Relaxed structures from a DFT study of the reaction Si-F + H2S → Si-SH + HF of one molecule with one Si-F bond in fluorosilicate glass (SiOF) with 7% F (modelled as Si36F8O68)

They can include metastable forms, forms that only their symmetry keeps from distorting, and reference structures, such as a clean host or a free molecule. Many lattices were held, and may come from another functional. Learned potentials proposed many of the starting structures, and made any amorphous part.

A cell of the film after the reaction, with the volatile product taken out (7 F, 1 H, 68 O, 1 S and 36 Si atoms), relaxed in r2SCAN+rVV10:
113
Lattice="11.7977 -0.0413 0.3888 -0.0411 11.6705 -0.2597 0.3926 -0.262 12.277" pbc="T T T"
O 0.154 0.372 0.22
Si 7.144 6.95 0.188
Si 2.52 4.08 0.285
O 3.895 4.976 0.304
Si 5.639 9.466 0.331
O 2.907 2.54 0.644
O 9.598 4.223 0.808
O 6.15 8.03 0.836
O 4.154 9.66 0.894
O 6.616 10.615 0.893
Si 2.635 9.181 1.009
Si 6.445 0.539 1.072
O 4.861 0.825 1.183
O 9.506 0.902 1.155
O 8.072 6.347 1.342
O 1.772 10.506 1.328
Si 0.324 11.185 1.306
O 1.45 4.606 1.366
Si 3.899 1.959 1.776
Si 8.589 4.923 1.86
F 10.55 7.484 1.897
O 10.969 10.015 1.851
O 7.254 4.007 2.003
O 2.456 8.079 2.169
O 7.244 1.201 2.32
O 4.81 3.169 2.335
Si 8.84 1.152 2.587
F 0.238 0.508 2.797
Si 10.692 8.759 2.827
O 3.051 1.406 3.041
Si 5.973 4.046 2.974
Si 1.183 4.627 2.972
F 5.481 5.545 3.095
O 9.406 2.448 3.311
O 9.297 5.037 3.313
Si 1.545 7.71 3.442
O 0.173 8.58 3.398
O 1.152 6.154 3.456
F 9.164 -0.049 3.559
O 11.595 3.854 3.731
O 9.369 8.932 3.709
O 2.359 3.843 3.762
Si 10.017 3.758 4.021
Si 2.714 2.36 4.317
O 6.321 3.503 4.455
O 2.35 8.076 4.784
O 1.474 1.785 5.131
O 7.541 10.309 5.052
O 6.257 0.976 5.179
Si 8.721 9.202 5.169
O 4.017 2.438 5.275
Si 5.617 2.438 5.442
O 9.694 3.674 5.592
Si 6.458 11.27 5.734
S 7.988 7.322 5.776
F 5.076 10.502 5.752
O 0.161 11.386 5.767
O 9.831 9.794 6.199
Si 1.953 8.327 6.322
Si 0.669 1.218 6.391
O 0.41 8.803 6.389
F 5.913 2.878 6.932
H 7.405 7.794 6.894
O 2.921 9.459 6.93
Si 11.27 10.069 6.873
Si 9.835 2.966 7.037
O 11.212 2.132 7.101
O 2.133 6.953 7.153
O 8.615 1.942 7.324
O 6.897 -0.038 7.507
O 1.623 1.226 7.683
O 9.81 4.12 8.155
Si 3.641 9.952 8.28
Si 7.858 0.941 8.35
Si 1.612 6.096 8.412
O 11.114 10.434 8.443
O 2.478 4.736 8.508
O 5.148 9.354 8.456
O 3.723 -0.112 8.581
O 11.854 5.725 8.598
Si 2.672 1.071 8.875
O 8.923 0.04 9.149
O 3.494 2.422 9.13
Si 10.42 5.234 9.14
O 9.429 6.514 9.159
O 7.024 7.654 9.232
O 6.987 1.733 9.457
O 2.767 9.404 9.546
Si 9.885 10.602 9.474
O 9.165 9.162 9.595
Si 3.262 3.927 9.658
Si 5.681 8.441 9.688
O 1.838 6.925 9.788
Si 8.555 7.691 9.826
O 4.699 4.61 10.005
F 1.843 0.714 10.177
O 4.432 7.488 10.15
Si 2.885 8.004 10.361
O 10.638 4.56 10.603
O 10.44 11.14 10.886
Si 7.263 2.137 10.994
O 8.643 2.964 11.047
O 2.367 3.887 11.034
O 6.055 9.342 10.985
O 8.509 7.422 11.413
Si 5.447 4.539 11.45
O 11.066 2.067 11.573
O 6.064 3.046 11.57
Si 10.107 3.384 11.575
O 6.643 5.593 11.66
O 7.373 0.822 11.926
O 2.537 8.236 11.907
Si 10.962 0.574 12.214

A cell of the film with the gas or its products, at a minimum along the reaction's path (8 F, 2 H, 68 O, 1 S and 36 Si atoms), relaxed in r2SCAN+rVV10:
115
Lattice="12.0532 0.0236 -0.2607 0.0233 12.0602 -0.1696 -0.2632 -0.1715 11.6149" pbc="T T T"
O 5.772 3.612 -0.156
Si 4.09 11.384 -0.066
O 8.881 1.362 0.19
O 2.891 7.513 0.167
O 11.222 8.34 0.444
O 7.175 6.988 0.619
O 5.498 11.028 0.683
Si 10.12 2.161 0.854
O 3.41 2.761 0.874
O 4.099 5.3 0.944
Si 4.661 3.803 0.997
O 3.099 0.196 1.06
S 8.716 10.976 1.172
O 9.567 3.566 1.417
Si 3.327 6.622 1.441
Si 2.85 1.58 1.847
Si 10.773 8.205 1.979
H 8.606 9.898 1.95
O 10.768 1.339 2.079
Si 7.85 6.974 2.09
O 9.198 7.865 2.103
O 1.293 1.69 2.209
Si 5.746 11.352 2.244
H 9.139 11.734 2.19
O 1.992 6.268 2.254
O 5.402 3.468 2.411
O 4.326 7.422 2.427
O 8.188 5.463 2.509
O 6.049 0.863 2.601
O 11.588 6.992 2.656
O 11.124 9.611 2.681
Si 9.034 4.15 2.823
O 4.34 10.918 2.931
F 6.772 10.488 3.091
Si 0.089 1.302 3.205
O 6.821 7.558 3.183
O 3.674 1.705 3.26
Si 5.248 2.109 3.287
Si 0.954 6.437 3.465
O 8.12 3.057 3.585
Si 5.302 7.503 3.711
O 0.284 11.878 3.655
O 10.282 4.454 3.79
Si 11.432 10.637 3.877
O 0.79 4.955 4.086
Si 4.043 10.185 4.321
O -0.025 2.433 4.364
Si 11.695 4.005 4.415
O 2.482 9.826 4.389
O 10.045 11.268 4.426
O 4.917 8.842 4.517
O 1.485 7.463 4.598
O 5.098 6.262 4.743
O 5.905 2.33 4.752
Si 7.513 2.435 4.934
O 8.176 0.993 5.192
Si 1.496 8.924 5.299
O 0.097 9.74 5.296
O 4.428 11.205 5.498
F 7.381 9.421 5.722
Si 9.402 0.122 5.763
O 11.633 4.278 6.01
F 11.398 6.88 5.958
F 7.82 3.358 6.181
F 10.519 1.092 6.322
Si 4.826 6.037 6.319
O 3.787 4.79 6.522
O 1.988 8.809 6.83
O 8.911 11.244 6.787
O 4.134 7.323 6.995
Si 7.613 10.315 7.005
Si -0.114 5.627 7.065
O 6.203 5.752 7.098
Si 4.739 11.167 7.069
O 1.47 5.835 7.303
O 6.341 11.27 7.268
Si 2.654 4.793 7.67
Si 3.302 8.49 7.718
O 4.24 9.807 7.782
O 3.947 0.369 7.854
O 1.964 3.357 7.913
O 8.532 5.577 8.209
O 11.19 5.641 8.206
O 7.88 9.321 8.236
Si 6.945 5.503 8.502
O 11.775 2.432 8.778
F 3.363 5.257 9.018
O 6.536 4.06 9.095
Si 9.867 5.496 9.102
Si 1.296 2.671 9.218
O 2.92 8.076 9.226
Si 3.67 1.028 9.288
O 9.349 1.513 9.314
O 4.434 2.452 9.318
O 2.086 1.302 9.512
O 6.594 6.628 9.601
Si 8.326 9.76 9.736
Si 10.506 2.559 9.762
O 9.91 4.057 9.818
O 8.088 11.353 9.835
O 6.788 1.605 9.988
Si 5.841 2.913 9.969
F 0.029 8.048 10.005
O 9.877 9.367 9.954
O 9.89 6.704 10.18
Si 8.189 0.873 10.266
O 4.202 0.024 10.424
F 1.448 3.691 10.428
Si 10.69 8.081 10.489
Si 3.38 8.33 10.752
O 7.426 8.896 10.754
Si 6.477 7.591 10.882
O 4.958 8.086 10.957
O 3.054 9.868 11.131
O 10.95 2.218 11.293

A cell of the film with the gas or its products, at a minimum along the reaction's path (8 F, 2 H, 68 O, 1 S and 36 Si atoms), relaxed in r2SCAN+rVV10:
115
Lattice="12.0532 0.0236 -0.2607 0.0233 12.0602 -0.1696 -0.2632 -0.1715 11.6149" pbc="T T T"
Si 3.96 11.373 -0.156
O 5.792 3.648 -0.143
O 10.803 2.667 -0.016
O 2.964 7.437 0.067
O 8.897 0.885 0.283
O 11.305 8.25 0.432
O 5.466 11.105 0.386
O 7.16 7.073 0.48
O 3.534 2.679 0.915
Si 4.722 3.783 1.044
O 4.102 5.253 1.009
O 3.083 0.117 1.129
Si 9.862 1.911 1.075
Si 3.346 6.614 1.399
Si 2.952 1.529 1.901
O 8.861 2.873 1.894
Si 7.904 6.91 1.899
Si 6 11.391 1.874
O 9.226 7.835 2.011
Si 10.79 8.243 1.958
O 10.853 1.178 2.1
O 8.324 5.378 2.08
O 1.957 6.329 2.148
S 7.932 10.547 2.062
O 1.403 1.761 2.243
O 6.164 0.923 2.283
O 4.339 7.414 2.407
O 5.491 3.477 2.454
O 11.006 9.737 2.553
H 7.46 9.454 2.691
O 11.647 7.145 2.766
Si 8.917 4.137 2.89
O 4.886 10.773 2.865
O 6.88 7.317 3.089
Si 0.183 1.295 3.184
Si 5.426 2.037 3.215
O 3.853 1.589 3.274
O 10.453 4.393 3.291
Si 1.017 6.477 3.436
O 0.476 11.865 3.582
Si 5.367 7.378 3.659
Si 11.536 10.675 3.764
H 7.639 11.288 3.832
O 0.855 4.981 4.03
O 2.762 9.731 4.124
O 8.074 3.868 4.242
Si 11.708 4.025 4.23
Si 4.334 10.105 4.215
O 0.017 2.432 4.337
O 5.197 8.76 4.48
O 10.258 11.38 4.459
O 6.173 2.133 4.64
O 1.685 7.423 4.562
F 7.137 11.626 4.596
O 5.057 6.173 4.702
O 0.296 9.693 5.034
O 8.835 1.525 5.107
Si 7.637 2.608 5.146
Si 1.724 8.948 5.107
O 4.495 11.102 5.454
F 7.856 9.417 5.575
Si 9.722 0.344 5.764
O 11.395 4.394 5.78
F 11.19 6.99 5.817
Si 4.73 5.972 6.277
F 10.968 1.025 6.462
O 3.578 4.824 6.46
Si 11.737 5.737 6.619
F 7.472 3.044 6.655
O 2.166 8.951 6.659
O 8.986 11.542 6.71
Si 7.875 10.38 6.835
O 4.173 7.323 6.953
Si 4.885 11.115 7.009
O 6.063 5.538 7.063
O 1.269 5.952 7.095
O 6.483 11.108 7.168
Si 2.408 4.91 7.572
Si 3.375 8.535 7.65
O 4.175 0.385 7.76
O 4.353 9.811 7.804
O 1.632 3.534 7.887
O 8.285 9.373 8.032
O 11.047 5.66 8.051
O 8.415 5.623 8.158
Si 6.843 5.408 8.464
F 3.103 5.393 8.916
Si 9.771 5.579 9.018
Si 3.638 1.036 9.125
O 2.042 1.322 9.129
O 11.71 2.477 9.143
O 6.583 3.966 9.132
O 2.887 8.131 9.134
Si 1.228 2.704 9.217
O 4.425 2.435 9.336
O 9.273 1.588 9.498
O 6.393 6.551 9.509
Si 8.415 9.751 9.597
O 8.033 11.306 9.715
O 9.815 4.193 9.826
Si 10.356 2.689 9.994
Si 5.834 2.86 10.016
F 0.041 8.086 9.963
O 9.85 6.822 10.053
O 9.929 9.473 10.102
O 6.74 1.53 10.173
O 3.908 0.004 10.309
Si 8.147 0.768 10.345
F 1.68 3.559 10.477
Si 10.72 8.12 10.482
O 7.424 8.836 10.455
Si 6.425 7.608 10.719
Si 3.352 8.337 10.67
O 4.947 8.204 10.845
O 2.929 9.828 11.141

A cell of the film after the reaction, with the volatile product taken out (7 F, 1 H, 68 O, 1 S and 36 Si atoms), relaxed in r2SCAN+rVV10:
113
Lattice="12.0532 0.0236 -0.2607 0.0233 12.0602 -0.1696 -0.2632 -0.1715 11.6149" pbc="T T T"
Si 4.094 11.388 -0.169
O 10.851 2.572 -0.018
O 3.013 7.496 0.058
O 8.907 0.837 0.299
O 11.183 8.426 0.383
O 5.574 11.115 0.429
O 7.162 7.059 0.529
O 3.455 2.706 0.85
O 4.103 5.268 0.897
Si 4.673 3.78 0.982
O 3.15 0.125 1.063
Si 9.855 1.889 1.077
Si 3.365 6.615 1.359
Si 2.893 1.525 1.815
O 8.856 2.935 1.785
Si 10.761 8.306 1.933
Si 6.082 11.408 1.936
Si 7.895 6.947 1.962
O 1.324 1.668 2.11
O 1.964 6.316 2.08
O 9.216 7.865 2.056
O 10.784 1.199 2.188
O 8.315 5.416 2.182
S 8.011 10.667 2.206
O 6.089 0.961 2.322
O 5.393 3.496 2.423
O 4.346 7.355 2.42
O 11.012 9.761 2.597
O 11.663 7.178 2.651
Si 8.894 4.111 2.885
O 4.945 10.75 2.884
O 6.871 7.356 3.144
Si 0.173 1.287 3.171
O 3.725 1.622 3.226
Si 5.294 2.066 3.199
H 7.649 9.858 3.216
O 10.418 4.331 3.35
Si 1.016 6.503 3.358
O 0.457 11.878 3.621
Si 5.353 7.354 3.687
Si 11.546 10.675 3.818
O 0.826 5.022 3.971
O 2.759 9.798 4.124
O 8.022 3.723 4.19
Si 11.737 4.026 4.216
Si 4.343 10.107 4.217
O 0.122 2.457 4.296
O 1.696 7.448 4.481
O 5.108 8.714 4.525
O 10.282 11.327 4.577
O 5.968 2.161 4.665
O 5.088 6.129 4.724
O 8.476 1.224 4.925
Si 7.494 2.499 5.084
Si 1.753 8.948 5.084
O 0.322 9.688 5.07
O 4.58 11.139 5.422
F 7.479 9.909 5.482
Si 9.582 0.346 5.714
O 11.483 4.367 5.782
F 11.268 6.963 5.883
F 10.675 1.324 6.303
Si 4.794 5.917 6.303
O 3.65 4.764 6.507
F 7.496 2.909 6.61
O 2.244 8.9 6.62
Si 11.816 5.688 6.652
O 8.929 11.631 6.78
Si 7.697 10.604 6.896
O 4.249 7.266 6.991
Si 4.8 11.193 7.009
O 6.137 5.485 7.075
O 1.348 5.896 7.133
O 6.378 11.452 7.275
Si 2.485 4.856 7.622
Si 3.452 8.51 7.621
O 3.866 0.337 7.728
O 4.441 9.789 7.727
O 8.035 9.425 7.939
O 1.718 3.474 7.954
O 11.118 5.567 8.08
O 8.485 5.59 8.168
Si 6.915 5.351 8.479
F 3.178 5.356 8.963
Si 9.834 5.507 9.041
O 11.716 2.437 9.126
O 6.676 3.899 9.133
O 2.948 8.149 9.11
Si 3.629 1.037 9.159
O 4.504 2.397 9.221
Si 1.229 2.737 9.313
O 2.068 1.374 9.414
O 9.291 1.52 9.507
Si 8.401 9.691 9.502
O 6.455 6.465 9.55
O 8.064 11.244 9.729
O 9.962 9.375 9.788
O 9.826 4.125 9.852
Si 10.373 2.62 10.001
Si 5.875 2.806 9.988
F 0.111 8.025 10.012
O 9.931 6.738 10.086
O 6.765 1.473 10.187
O 4.088 0.011 10.291
Si 8.166 0.708 10.36
Si 10.734 8.103 10.419
O 7.533 8.735 10.44
F 1.538 3.716 10.524
Si 3.428 8.358 10.641
Si 6.483 7.553 10.734
O 5.021 8.193 10.795
O 3.049 9.86 11.092
O 5.496 3.413 11.431

A cell of the film after the reaction, with the volatile product taken out (7 F, 1 H, 68 O, 1 S and 36 Si atoms), relaxed in r2SCAN+rVV10:
113
Lattice="12.0532 0.0236 -0.2607 0.0233 12.0602 -0.1696 -0.2632 -0.1715 11.6149" pbc="T T T"
O 5.8 3.565 -0.151
Si 4.081 11.396 -0.155
O 10.834 2.567 -0.041
O 3.028 7.471 0.055
O 8.9 0.825 0.287
O 11.157 8.424 0.383
O 5.583 11.172 0.41
O 7.163 7.079 0.546
O 3.484 2.719 0.882
O 4.158 5.273 0.919
Si 4.713 3.78 1.011
O 3.155 0.143 1.082
Si 9.853 1.877 1.061
Si 3.389 6.609 1.368
Si 2.914 1.54 1.843
O 8.856 2.915 1.783
Si 10.766 8.296 1.941
Si 6.096 11.411 1.925
Si 7.896 6.939 1.975
O 1.346 1.696 2.134
O 1.994 6.29 2.091
O 9.228 7.84 2.093
O 10.801 1.189 2.158
O 8.299 5.398 2.159
S 8.016 10.63 2.153
O 6.12 0.954 2.362
O 4.352 7.372 2.429
O 5.427 3.493 2.454
O 11.693 7.178 2.64
O 11.017 9.755 2.595
Si 8.9 4.105 2.866
O 4.958 10.734 2.859
Si 0.176 1.291 3.164
Si 5.323 2.064 3.231
O 6.875 7.332 3.166
H 7.679 9.891 3.224
O 3.752 1.624 3.252
O 10.431 4.348 3.301
Si 1.038 6.498 3.362
O 0.467 11.879 3.607
Si 5.355 7.359 3.701
Si 11.558 10.675 3.808
O 0.833 5.024 3.988
O 2.774 9.809 4.123
O 8.055 3.723 4.191
Si 11.725 4.032 4.201
Si 4.359 10.115 4.206
O 0.095 2.457 4.293
O 1.717 7.453 4.48
O 5.123 8.726 4.533
O 10.297 11.333 4.567
O 6 2.168 4.696
O 5.065 6.143 4.743
O 8.508 1.232 4.949
Si 7.53 2.511 5.101
Si 1.769 8.956 5.081
O 0.336 9.691 5.061
O 4.603 11.162 5.398
F 7.518 9.915 5.453
Si 9.615 0.344 5.724
O 11.435 4.373 5.761
F 11.208 6.966 5.843
F 10.717 1.307 6.32
Si 4.768 5.933 6.322
O 3.605 4.8 6.522
F 7.547 2.939 6.621
Si 11.761 5.701 6.625
O 2.252 8.916 6.621
O 8.966 11.614 6.783
Si 7.725 10.598 6.874
O 4.253 7.289 7.018
Si 4.829 11.216 6.986
O 6.1 5.47 7.094
O 1.29 5.923 7.108
O 6.411 11.455 7.244
Si 2.426 4.895 7.62
Si 3.459 8.543 7.631
O 3.918 0.374 7.708
O 4.452 9.821 7.712
O 1.673 3.506 7.946
O 8.042 9.411 7.915
O 11.066 5.582 8.053
O 8.44 5.605 8.184
Si 6.877 5.337 8.498
F 3.09 5.41 8.97
Si 9.8 5.504 9.036
Si 3.612 1.033 9.145
O 11.692 2.429 9.104
O 6.657 3.874 9.135
O 2.954 8.206 9.125
O 2.04 1.359 9.336
O 4.469 2.398 9.281
Si 1.204 2.727 9.287
O 9.27 1.504 9.49
Si 8.405 9.669 9.481
O 6.403 6.431 9.584
O 8.062 11.219 9.723
O 9.798 4.11 9.824
O 9.965 9.352 9.768
Si 10.35 2.609 9.978
Si 5.868 2.786 10.008
F 0.107 7.989 10.027
O 9.918 6.717 10.1
O 6.744 1.439 10.175
O 4.018 -0.026 10.267
Si 8.154 0.686 10.349
Si 10.724 8.082 10.421
O 7.54 8.701 10.407
F 1.534 3.661 10.526
Si 6.474 7.546 10.742
Si 3.431 8.367 10.664
O 5.027 8.219 10.81
O 3.043 9.849 11.17

A cell of the film with the gas or its products, at a minimum along the reaction's path (8 F, 2 H, 68 O, 1 S and 36 Si atoms), relaxed in r2SCAN+rVV10:
115
Lattice="11.7977 -0.0413 0.3888 -0.0411 11.6705 -0.2597 0.3926 -0.262 12.277" pbc="T T T"
Si 7.298 6.917 0.197
Si 2.625 4.142 0.285
O 4.002 5.037 0.3
Si 5.737 9.397 0.329
O 0.217 0.443 0.383
O 3.019 2.603 0.627
O 4.213 9.482 0.795
O 9.758 4.199 0.902
O 6.319 7.999 0.863
Si 2.693 9.012 0.951
O 6.612 10.587 0.963
Si 6.464 0.511 1.148
O 1.793 10.331 1.125
O 9.534 0.98 1.169
O 4.887 0.836 1.251
Si 0.407 11.085 1.336
O 1.565 4.654 1.382
O 8.194 6.296 1.367
Si 3.957 2.018 1.797
O 10.983 9.976 1.846
Si 8.707 4.887 1.922
F 10.606 7.442 1.999
O 7.375 3.959 2.052
O 2.485 7.949 2.146
O 7.283 1.154 2.396
O 4.893 3.204 2.371
Si 8.885 1.134 2.624
F 0.465 0.242 2.948
Si 10.747 8.752 2.875
O 3.031 1.535 3.036
Si 6.098 4.01 3.031
Si 1.221 4.641 2.973
F 5.662 5.523 3.198
F 9.222 11.559 3.261
O 9.438 2.391 3.426
O 9.382 4.993 3.392
Si 1.57 7.679 3.441
O 0.264 8.644 3.416
O 1.042 6.157 3.462
S 3.946 10.575 3.514
O 11.675 3.76 3.663
O 2.41 3.949 3.834
O 9.452 8.909 3.806
H 4.407 9.415 4.008
Si 10.116 3.704 4.068
Si 2.757 2.45 4.35
O 6.429 3.419 4.498
H 3.383 10.893 4.689
O 2.411 7.968 4.78
O 7.694 10.373 5.136
O 1.529 1.858 5.18
O 4.078 2.462 5.284
Si 8.884 9.296 5.261
O 6.28 0.943 5.372
Si 5.67 2.428 5.521
O 9.893 3.653 5.658
F 8.29 7.981 5.913
Si 6.599 11.257 5.903
O 0.4 11.371 5.872
F 5.303 10.372 6.068
O 10.033 9.841 6.249
Si 2.068 8.206 6.333
Si 0.81 1.239 6.47
O 0.553 8.762 6.463
O 3.091 9.295 6.937
F 5.922 2.936 6.997
Si 11.467 10.066 6.956
Si 9.96 2.948 7.11
O 2.233 6.793 7.093
O 11.311 2.075 7.228
O 8.716 1.946 7.369
O 7.092 -0.068 7.659
O 1.809 1.301 7.724
O 9.888 4.099 8.231
Si 3.771 9.834 8.298
O 3.741 11.442 8.335
O 2.659 4.561 8.446
Si 1.782 5.919 8.367
Si 8.032 0.958 8.458
O 5.289 9.294 8.498
O 11.287 10.422 8.524
O 12.019 5.548 8.619
Si 2.79 0.988 8.944
O 9.141 0.101 9.247
Si 10.557 5.203 9.192
O 9.666 6.554 9.17
O 7.214 7.612 9.245
O 3.656 2.289 9.305
O 7.145 1.751 9.547
O 2.896 9.253 9.55
Si 10.056 10.61 9.556
Si 3.412 3.84 9.681
O 2.058 6.744 9.727
Si 5.861 8.373 9.698
O 9.308 9.182 9.657
Si 8.733 7.686 9.847
O 4.841 4.546 10.012
F 1.899 0.584 10.191
O 4.628 7.396 10.163
Si 3.057 7.841 10.34
O 10.714 4.565 10.678
O 2.477 3.925 11.03
O 6.237 9.281 10.992
O 10.605 11.123 10.98
Si 7.365 2.125 11.1
O 8.751 2.937 11.198
O 8.685 7.372 11.431
Si 5.569 4.54 11.47
O 11.2 2.073 11.613
O 6.167 3.044 11.657
Si 10.228 3.378 11.659
O 6.781 5.581 11.657
O 2.641 7.985 11.876
O 7.411 0.79 12.005
Si 11.059 0.601 12.293

A cell of the film with the gas or its products, at a minimum along the reaction's path (8 F, 2 H, 68 O, 1 S and 36 Si atoms), relaxed in r2SCAN+rVV10:
115
Lattice="11.7977 -0.0413 0.3888 -0.0411 11.6705 -0.2597 0.3926 -0.262 12.277" pbc="T T T"
Si 7.219 7.019 0.148
O 0.21 0.435 0.19
Si 2.584 4.158 0.259
O 3.96 5.053 0.272
Si 5.697 9.522 0.297
O 2.967 2.621 0.632
O 9.688 4.289 0.794
O 6.224 8.093 0.805
O 4.212 9.707 0.867
O 6.663 10.677 0.869
Si 6.494 0.601 1.048
Si 2.69 9.235 0.964
O 9.571 1 1.129
O 4.913 0.898 1.171
O 1.507 4.69 1.332
O 8.148 6.413 1.3
O 1.825 10.559 1.286
Si 0.383 11.251 1.277
Si 3.963 2.042 1.763
Si 8.662 4.992 1.827
O 11.014 10.094 1.833
F 10.59 7.564 1.881
O 7.33 4.069 1.954
O 2.492 8.13 2.118
O 7.302 1.262 2.292
O 4.881 3.254 2.308
Si 8.896 1.226 2.561
F 0.315 0.575 2.768
Si 10.742 8.837 2.809
Si 6.057 4.122 2.937
Si 1.231 4.703 2.936
O 3.123 1.5 3.039
F 5.586 5.628 3.049
O 9.45 2.513 3.311
O 9.354 5.108 3.288
O 1.169 6.229 3.421
Si 1.591 7.778 3.404
O 0.228 8.663 3.372
F 9.231 0.014 3.519
O 2.417 3.939 3.727
O 11.65 3.911 3.691
O 9.422 9 3.705
Si 10.073 3.83 3.998
Si 2.791 2.47 4.304
O 6.424 3.575 4.411
O 2.412 8.138 4.737
O 7.596 10.409 5.018
O 6.305 1.067 5.147
O 1.56 1.899 5.135
Si 8.811 9.365 5.149
O 4.096 2.569 5.255
Si 5.696 2.545 5.416
O 9.755 3.772 5.572
F 5.129 10.583 5.702
Si 6.502 11.364 5.702
F 8.234 8.023 5.767
O 0.258 11.491 5.755
O 9.928 9.912 6.169
Si 2.026 8.387 6.278
O 0.491 8.902 6.349
Si 0.743 1.329 6.384
H 6.552 6.485 6.397
S 5.228 6.288 6.503
F 6.013 2.955 6.91
O 3.01 9.5 6.89
Si 11.369 10.174 6.854
Si 9.887 3.047 7.011
O 11.271 2.228 7.071
O 2.143 7.002 7.094
O 8.677 2.008 7.28
O 6.942 0.051 7.475
O 1.662 1.348 7.698
H 5.36 5.67 7.689
O 9.84 4.186 8.143
Si 3.714 10.025 8.235
Si 7.919 1.016 8.315
Si 1.667 6.154 8.371
O 5.229 9.475 8.441
O 11.194 10.52 8.425
O 3.767 -0.037 8.51
O 2.559 4.809 8.475
O 11.915 5.749 8.575
Si 2.741 1.149 8.857
O 8.985 0.103 9.1
O 3.577 2.492 9.114
Si 10.471 5.299 9.118
O 9.502 6.595 9.111
O 7.094 7.724 9.199
O 7.066 1.814 9.432
Si 9.95 10.678 9.443
O 2.829 9.481 9.497
Si 3.332 3.998 9.632
Si 5.751 8.514 9.636
O 9.243 9.234 9.563
O 1.897 7.001 9.735
Si 8.621 7.766 9.783
O 4.771 4.685 9.973
O 4.494 7.56 10.086
F 1.944 0.776 10.175
Si 2.95 8.078 10.304
O 10.68 4.638 10.587
O 10.485 11.226 10.858
Si 7.325 2.202 10.975
O 2.436 3.96 11.005
O 6.115 9.395 10.956
O 8.707 3.023 11.053
Si 5.516 4.611 11.423
O 8.585 7.486 11.372
O 11.143 2.144 11.541
O 6.123 3.113 11.542
Si 10.175 3.453 11.56
O 6.715 5.66 11.625
O 7.417 0.881 11.898
O 2.603 8.302 11.853
Si 11.023 0.653 12.186

A cell of the film with the gas or its products, at a minimum along the reaction's path (8 F, 2 H, 68 O, 1 S and 36 Si atoms), relaxed in r2SCAN+rVV10:
115
Lattice="11.7977 -0.0413 0.3888 -0.0411 11.6705 -0.2597 0.3926 -0.262 12.277" pbc="T T T"
O 0.181 0.257 0.147
Si 7.247 6.865 0.241
Si 2.604 3.951 0.301
O 3.967 4.864 0.328
Si 5.766 9.381 0.43
O 2.999 2.421 0.697
O 9.694 4.149 0.881
O 6.287 7.951 0.929
Si 2.737 9.142 0.983
O 4.275 9.569 0.976
O 6.731 10.539 0.993
O 9.617 1.105 1.118
Si 6.537 0.458 1.151
O 1.898 10.497 1.233
O 4.953 0.727 1.296
Si 0.427 11.127 1.253
O 1.514 4.48 1.365
O 8.171 6.263 1.397
Si 3.982 1.872 1.855
Si 8.685 4.85 1.931
O 11.133 9.913 1.874
F 10.583 7.428 2.043
O 7.344 3.942 2.095
O 2.468 8.054 2.138
O 7.364 1.141 2.365
O 4.902 3.092 2.377
Si 8.966 1.158 2.573
F 0.358 0.494 2.707
F 5.484 5.586 2.83
Si 10.801 8.729 2.917
Si 5.993 4.092 2.955
Si 1.263 4.549 2.974
O 3.132 1.348 3.131
F 9.354 11.52 3.075
O 9.393 4.977 3.38
O 1.226 6.091 3.409
Si 1.63 7.643 3.447
O 9.469 2.375 3.462
O 0.264 8.521 3.507
O 2.456 3.797 3.772
O 11.68 3.785 3.775
O 9.493 8.992 3.811
Si 10.108 3.709 4.104
Si 2.768 2.32 4.385
O 6.214 3.787 4.525
S 5.377 10.222 4.624
O 2.503 7.939 4.766
H 3.473 10.733 4.954
F 2.542 10.966 4.973
O 6.494 1.267 5.14
O 1.477 1.847 5.193
Si 8.965 9.43 5.266
O 8.225 10.867 5.277
O 4.071 2.401 5.354
H 5.613 9.137 5.381
Si 5.664 2.617 5.49
Si 6.77 11.509 5.579
O 9.786 3.683 5.678
F 7.896 8.348 5.723
O 11.843 11.406 6.215
Si 2.238 8.217 6.328
O 10.145 9.411 6.349
Si 0.69 1.232 6.446
O 0.838 8.967 6.557
O 3.461 9.111 6.886
F 5.944 3.047 6.983
Si 11.486 10.039 6.993
Si 9.883 2.968 7.126
O 2.224 6.804 7.113
O 11.277 2.176 7.23
O 6.758 0.106 7.435
O 8.658 1.938 7.376
O 1.66 1.169 7.725
O 3.747 11.447 8.134
Si 7.86 0.895 8.334
O 9.823 4.116 8.251
Si 3.877 9.853 8.255
Si 1.747 5.978 8.409
O 2.619 4.623 8.523
O 11.989 5.58 8.641
O 5.408 9.431 8.584
O 11.236 10.394 8.551
Si 2.783 0.956 8.834
O 8.898 -0.171 8.95
O 3.624 2.294 9.115
Si 10.524 5.212 9.196
O 9.629 6.555 9.172
O 7.186 7.598 9.284
O 7.092 1.644 9.537
O 2.91 9.318 9.454
Si 9.926 10.586 9.473
Si 3.388 3.792 9.669
Si 5.867 8.403 9.748
O 1.999 6.843 9.761
O 9.29 9.137 9.751
Si 8.701 7.652 9.892
O 4.817 4.484 10.04
O 4.588 7.439 10.096
F 2.054 0.532 10.175
Si 3.04 7.94 10.31
O 10.675 4.591 10.689
O 10.365 11.313 10.836
O 2.482 3.73 11.037
Si 7.384 2.045 11.069
O 8.789 2.831 11.118
O 6.205 9.241 11.091
Si 5.545 4.448 11.497
O 8.632 7.301 11.464
O 11.287 2.125 11.568
O 6.204 2.977 11.646
Si 10.226 3.362 11.631
O 6.711 5.532 11.721
O 2.705 8.206 11.854
O 7.437 0.719 11.987
Si 11.051 0.633 12.18
